* MnNiRbS$_{3}$ in P2$_{1}$/m: r²SCAN electrons per atom (filled shells, S 3p) 4.9, band centre from the Fermi level (filled shells, S 3p) -3.30 eV
* Cs$_{2}$K$_{3}$O$_{6}$Pu in C2/m: r²SCAN+U site moments (Pu) 1.30 μB
* Sr7CaMn2Fe6O24 in Amm2: r²SCAN+U mean Bader charge (Sr) 1.63 e, mean Bader charge (Ca) 1.64 e, mean Bader charge (Mn) 1.98 e, mean Bader charge (Fe) 1.97 e, mean Bader charge (O) -1.20 e
* Br$_{3}$Ni in R$\bar{3}$: r²SCAN+U+rVV10 electrons per atom (filled shells, Ni 3d) 8.4, band centre from the Fermi level (filled shells, Ni 3d) -3.51 eV, electrons per atom (filled shells, Br 4p) 5.3, band centre from the Fermi level (filled shells, Br 4p) -2.04 eV
* Ag$_{3}$InSc in Cmcm: r²SCAN interband ε2 (0.5 eV) 34, interband ε2 (0.75 eV) 29, interband ε2 (1 eV) 31, interband ε2 (1.25 eV) 38, interband ε2 (1.5 eV) 30, interband ε2 (2 eV) 16
* Ga$_{3}$Pt$_{4}$Y$_{2}$ in Cmce: r²SCAN permittivity at 633 nm (ε1) -1.4, permittivity at 633 nm (ε2) 17
* Al$_{3}$Sc$_{2}$Zr in Imma: r²SCAN Curie temperature 83 K, mean field temperature 140 K, Curie Weiss temperature 140 K, magnon bandwidth 173 meV
* CuPaRbTe$_{3}$ in Cmcm: r²SCAN+rVV10 electron mass (along a) 3.9 m_e, electron mass (along b) 9.7 m_e, electron mass (along c) 10 m_e
* Ba$_{5}$Ga$_{4}$Se$_{10}$ in Fmm2: r²SCAN+rVV10 nearest neighbours (Ga–Se) 2.35 Å, nearest neighbours (Ba–Se) 3.14 Å
* GeMnRh in P$\bar{6}$2m: r²SCAN resistivity times mean free path along worst axis 40.3 ×10⁻¹⁶ Ω m², spin polarisation of current -14 %
* BaNi3(P2O7)2 in P21/c: r²SCAN+U energy above hull 0.0 meV/atom, density 4.24 g/cm³
* PdInTe4 in C2/m: r²SCAN+rVV10 permittivity at 633 nm (ε1) -12, permittivity at 633 nm (ε2) 19